Calculated properties

formula; space group; case; functional; remark; K0 [GPa]; lab value
Pt4CuAl3; P2/m, #10; on the lattice of Ag4CuAl3; r²SCAN; -; 107; -
MgZrIrRh; P-42m, #111; -; PBEsol; -; 174; -
CoCuP; F-43m, #216; -; r²SCAN; -; 181; -
TaRh; P4/nmm, #129; -; PET-OMat-S (machine-learned potential); -; 206; -
MoCu2B4; Immm, #71; -; PET-OMat-S (machine-learned potential); -; 210; -
SrO; P63/mmc, #194; -; PBEsol; doubtful; 76; SrO (Fm-3m): bulk modulus = 91 GPa
Ir7In; Fm-3m, #225; -; HSE06; -; 341; -
HgPbSTe; R3m, #160; -; SevenNet-0 (machine-learned potential); -; 28; -
Ba2SnBi5; I4mm; -; r²SCAN; -; 35; -
HfNb3Pt8; Immm, #71; -; SevenNet-l3i5 (machine-learned potential); -; 223; -
Li5PTe; P4/mmm, #123; -; PET-OMat-S (machine-learned potential); -; 34; -
GaPbIO6; P312, #149; -; r²SCAN; -; 107; -
Pd2Pt13; P-1; -; PET-OMat-S (machine-learned potential); -; 237; -
HfMo3N2; P4mm, #99; -; r²SCAN; -; 288; -
Sr2CdSeO6; Fm-3m, #225; -; HSE06; -; 139; -
Ag2AuAl; P4/mmm, #123; -; SOGGA; -; 134; -